Calculated properties

With DFT-r2SCAN, we obtain for KTiTaO5 [Pnma] an avg. Bader charge (K) of 0.88 e, an avg. Bader charge (Ti) of 2.32 e, an avg. Bader charge (Ta) of 2.97 e and an avg. Bader charge (O) of -1.23 e.
Calculations on Y2Pt2O7 [Fd-3m] with DFT-r2SCAN yield an incompressibility of 212 GPa.
Calculations on the Ti-Fe-Ni compound Ti4FeNi [F-43m, #216] with DFT-r2SCAN yield a formation enthalpy of -0.21 eV/atom.
Calculations on radium chromium nitride (RaCrN3) [P21/m, #11] with DFT-r2SCAN yield a zz component of the Ra electric-field-gradient tensor in its principal axis system of 11.5 ×10²¹ V/m², a η of the EFG at Ra of 0.84, a zz component of the Cr electric-field-gradient tensor in its principal axis system of 1.30 ×10²¹ V/m², a η of the EFG at Cr of 0.10, a magnitude of the Cr quadrupole coupling constant of 4.70 MHz and a highest nuclear quadrupole resonance frequency of chromium of 2.35 MHz.
With r²SCAN+U, we obtain for barium plutonium chloride (BaPuCl5) [C2/c, #15] a magnetization M of 0.71 μ_B/atom.
With DFT-r2SCAN, we obtain for the Ba-Sr-Cu compound BaSr2Cu2 [P4/mbm, #127] (remark: metallic, and in good metals electrons carry most of the heat) a K/G of 1.77, a v_l of 2.92 km s⁻¹, a S-wave velocity V_S of 1.66 km s⁻¹, an average elastic wave velocity v_m of 1.84 km s⁻¹, a Debye temp. of 171 K and a minimum lattice contribution to the thermal conductivity of 0.34 W/(m·K).
Calculations on thallium nickel iodide (Tl2NiI6) [C2/m, #12] with r²SCAN+U+rVV10 yield a mean atomic volume of 34.7 A^3/atom.
With DFT-r2SCAN, we obtain for Eu2(C2O4)(HPO3)2·4H2O [P-1, #2] a formation enthalpy of -1.67 eV/atom.
Calculations on the Mössbauer hyperfine parameters of 121Sb in NbO4Sb [Pna21, #33] with DFT-r2SCAN yield a δ_IS (Sb, rel. to InSb) of -5.20 mm/s, an eQV_zz(Sb) of 15.00 mm/s, a zz component of the Sb electric-field-gradient tensor in its principal axis system of -34.2 ×10²¹ V/m² and a η of the EFG at Sb of 0.24.
With DFT-r2SCAN, we obtain for the Ra-Sr-Sn compound RaSr3Sn2 [Pmc21, #26] a hull distance of 12 meV atom⁻¹, a cohesive energy of 2.96 eV/atom, a crystal density of 4.90 g/cm3 and a SOC-corrected formation energy of -0.731 eV/atom.
With DFT-r2SCAN, we obtain for BaPd2Al9 [P6/mmm] an interband part of Im ε(ω) at a photon energy of 0.5 eV of 52, an interband part of Im ε(ω) at a photon energy of 0.75 eV of 35, an interband part of Im ε(ω) at a photon energy of 1 eV of 24, an interband part of Im ε(ω) at a photon energy of 1.25 eV of 26, an interband part of Im ε(ω) at a photon energy of 1.5 eV of 34 and an interband part of Im ε(ω) at a photon energy of 2 eV of 40.
With DFT-r2SCAN, we obtain for BBi3O9Te [P63, #173] an E(VB) − E(VB−1) of 0.08 eV.